Simulation summary

| Crystal | Symmetry | Functional | Largest spin moment on one atom [μB] |
|---|---|---|---|
| CePtGa3 | I-4m2, no. 119 | PW91 | 0.492 |